Calculated properties

## BaSiO3 (P212121), -3.6% biaxial strain in the (100) plane, other dimensions held
HSE06 results
calculated smallest direct gap: 6.780 eV

## Cr₃W₃C₂N₄ (P3m1, #156), lattice fixed to that of Nb₃Cr₃C₂N₄
PBEsol results
net magnetic moment: 0.49 μB per atom

## Ac₂CdO₄ (I4/mmm, #139)
HSE06 results
calculated band gap: 2.03 eV

## Na2AlNiO4 (P2/m)
MACE-MPA-0 (machine-learned potential) results
remark: not the ground state
bulk modulus: 105 GPa

## HfVPb3S10 (P3m1)
HLE17 results
net magnetic moment: 0.07 μB per atom

## ordered Al₀.₇₅Ga₀.₂₅PS₃Se (P1, #1)
HSE06 results
calculated smallest direct gap: 3.250 eV

## ordered Ge₀.₂₅Si₀.₇₅O₂ (Cmmm, #65), lattice fixed to that of SnSi₃O₈
GW (G0W0@r2SCAN) results
calculated band gap: 5.55 eV

## Ba2Ni3O5 (Cmmm)
PBEsol results
density of states within about 0.2 eV of the Fermi level: 0.742 states/eV per atom
spin polarisation near the Fermi level: -40.55 %
largest spin moment on one atom: 0.261 μB

## SrMoS4 (I41/amd), +4.5% biaxial strain in the (001) plane, other dimensions held
M06-SX results
calculated smallest direct gap: 2.348 eV

## RuLaBa₂O₆ (R-3, #148), +3% [0001] uniaxial strain, lateral dimensions fixed
r²SCAN results
net magnetic moment: 0.30 μB per atom

## AlPt₈ (I4/mmm, #139), -3% [001] uniaxial strain, lateral dimensions fixed
r²SCAN results
density of states within about 0.2 eV of the Fermi level: 0.830 states/eV per atom
energy relative to the unstrained cell: 14.48 meV/atom
uniaxial stress, positive in tension: -10.77 GPa

## Zn₆Fe (Fm-3m, #225), spin polarisation off
MS-B86bl results
remark: doubtful: it includes the strain energy of another functional's geometry
energy relative to the ferromagnetic start: 183.0 meV per Fe atom

## ordered Cs₂GeCl₂I₀.₅Br₁.₅ (Amm2, #38)
r²SCAN results
hole mass (harmonic mean over directions): 0.283 m_e
median energy of the optical transitions: 6.223 eV

## Co₃GeTe₄ (I-42m, #121)
PET-OMat-S (machine-learned potential) results
remark: without LO-TO splitting
highest zone-center phonon frequency: 239 cm⁻¹

## Pt₃Pd₃Ta₂ (Pmmm, #47)
r²SCAN results
density: 17.09 g/cm³
mean distance to the nearest neighbour: 2.771 Å
lattice constant a: 3.917 Å
lattice constant b: 3.920 Å
lattice constant c: 8.012 Å
mean distance from the Ta site to its 12 nearest neighbours: 2.792 Å

## NaClF (I4/mmm, #139), (110) biaxial strain, ε = +1.6%
mBEEF results
hole mass (harmonic mean over directions): 1.936 m_e

## Cu₂Au₂La (I4/mmm, #139)
AM05 results
density of states within about 0.2 eV of the Fermi level: 0.405 states/eV per atom

## ScSiSe₃ (P-31m, #162)
DD-PBE0 results
calculated band gap: 1.97 eV

## Al₃CuPt (Imm2, #44)
PBEsol results
density of states within about 0.2 eV of the Fermi level: 0.253 states/eV per atom

## Mg7SnO8 (R-3m)
PBEsol results
formation energy: -2.54 eV per atom

## ZnSiPSb (Cc, #9)
PBEsol results
lowest optical phonon at the zone centre (negative if imaginary): 68.37 cm⁻¹

## Sn₃S₄Se₂, two-dimensional crystal, biaxial strain ε∥ = +3%
HSE06@PBE results
calculated band gap: 1.80 eV

## PbGaNi₂Fe₄ (P-4m2, #115)
MS-B86bl results
calculated band gap: 0.00 eV

## Ni₈Co₂Ir (C2/m, #12), -3% strain applied along the [010] axis
PBEsol results
density of states within about 0.4 eV of the Fermi level: 1.361 states/eV per atom
spin polarisation near the Fermi level: -43.21 %
largest spin moment on one atom: 1.732 μB
energy relative to the unstrained cell: 5.148 meV/atom
uniaxial stress, positive in tension: -4.883 GPa